Simulation summary

Formula  System  Method  Remark  Result
amorphous Ga-Zn oxide (Ga:Zn = 1:5)  O atom (bonded to 1 Ga and 3 Zn; 3.56 Å from the defect) at interstitial H (charge +1; as a hydroxyl; nearest metals Zn at 2.4 Å, Zn at 2.6 Å, Zn at 3.1 Å, Ga at 3.1 Å and Zn at 3.1 Å)  HSE06 on r2SCAN geometries  such values missed their lab check; a learned potential made the glass  nuclear quadrupole coupling constant C_Q of ¹⁷O 2.86 MHz
F-for-S substitution in suspended single-layer GeS with puckered (phosphorene-like) structure  -  HSE06 hybrid DFT  such sites, shapes and spins missed their lab check  net spin magnetic moment (q = -1) 0.0 μ_B; shortest F–Ge bond length, charge state -1 1.79 angstrom; q_Bader(F), charge state -1 -0.78 e
non-crystalline In–Ga–Zn oxide with [In]:[Ga]:[Zn] = 3:2:1  O atom (bonded to 2 In and 2 Ga; 3.88 Å from the defect) at interstitial H (charge +1; as a hydroxyl; nearest metals Ga at 2.4 Å, In at 2.5 Å, In at 2.8 Å, In at 2.9 Å and In at 3.0 Å)  LAK on r2SCAN geometries  such values missed their lab check; a learned potential made the glass  nuclear quadrupole coupling constant C_Q of ¹⁷O 1.92 MHz
Ga-Zn-O in the amorphous phase (Ga:Zn at. ratio 1:2)  metal with the most spin at an O vacancy holding one H (charge 0; with one electron trapped on metals)  r2SCAN meta-GGA  not checked against measurements; a learned potential made the glass; this method's Ga and In couplings were 30 to 70% too small in two measured radicals; the isotropic part lacks core polarization; such forms are almost never the stable ones; most sites may ionize in a larger cell  mean isotropic hyperfine constant a_iso for ⁶⁹Ga over 16 sites where that is Ga 2201 MHz; lowest isotropic hyperfine constant a_iso for ⁶⁹Ga of 16 sites where that is Ga 1049 MHz; maximum ⁶⁹Ga A_iso over 16 sites where that is Ga 3187 MHz; scatter (1σ) of the isotropic ⁶⁹Ga hyperfine coupling over 16 sites where that is Ga 648 MHz